With optB86b-vdW, we obtain for CoMn2VO6 (space group P1) (on the lattice of CoMn2NbO6) a net magnetic moment μ of 0.20 Bohr magnetons per atom. Calculations on Li4FeN2 (space group Immm) with PBEsol yield a net magnetic moment μ of 0.14 Bohr magnetons per atom. Calculations on V3Cr3Ge2 (space group R32) (+0.8% biaxial strain in the (0001) plane) with OFR2 yield an electronic DOS in a window of about ±0.2 eV centered on the Fermi energy of 0.510 states/eV per atom. With r2SCAN+D3(BJ), we obtain for Sc4S4TeSe (space group C2/m) (remark: doubtful) an electron effective mass m* of 0.68 mₑ. Calculations on rhombohedral Sc2Rh4ZnGe (space group R-3m) with MS-B86bl (remark: doubtful: it includes the strain energy of another functional's geometry) yield a heat of formation of -0.89 eV atom⁻¹. Calculations on orthorhombic WCrNi6 (space group Pmm2) (+2% axial strain in the [010] direction) with r²SCAN yield an electronic DOS in a window of about ±0.4 eV centered on the Fermi energy of 0.858 states/eV per atom and a maximum atom-resolved spin moment of 2.694 μ_B. With PBEsol, we obtain for TaRu (space group P4/mmm) (+0.5% biaxial strain in the (100) plane) an optical reflectance for 589 nm light of 50.78 %, an index of refraction at 589 nm of 3.968, an absorption index k at 589 nm of 2.751, an index of refraction at 193 nm of 1.234 and an absorption index k at 193 nm of 2.906. Calculations on tetragonal Zr4FeCu3 (space group P4/mmm) with PBEsol yield an incompressibility of 136 GPa.